Simulation summary

a 4-atom Rh cluster on α-cristobalite SiO2(101) with 4.9 NH2 per nm² was studied in r2SCAN+rVV10 (remark: the surface is metastable, as it has a lower form; this method missed its lab check; reactions weren't searched for, so a lower one may exist), where its energy of the surface-bond-breaking configuration relative to the lowest-energy intact configuration equals -0.64 eV.